Calculated properties

r2SCAN+rVV10 gives GaSb(110)/cubic CuI(110) (remark: not checked against measurements) a valence-band offset (GaSb minus CuI) of 0.32 eV and a conduction-band offset (GaSb minus CuI) of -0.92 eV.

r2SCAN+rVV10 with HSE06 band edges gives TiCoSb(110)/As$_{2}$Se$_{3}$(010) a valence-band offset (TiCoSb minus As$_{2}$Se$_{3}$) of -0.28 eV and a conduction-band offset (TiCoSb minus As$_{2}$Se$_{3}$) of -0.85 eV.